Task: estimate the DFT (r2SCAN) result for an O atom (bonded to 1 Ga and 3 Zn at 1.85 to 2.27 Å) in melt-quenched amorphous InGaZnO4 (quench rate 3 K/ps) (defect-free, melt-quenched sample 7) (remark: such values missed their lab check; a learned potential made the glass).
Answer: ¹⁷O quadrupolar coupling constant C_Q 1.93 MHz and asymmetry ηQ of the quadrupole coupling tensor 0.72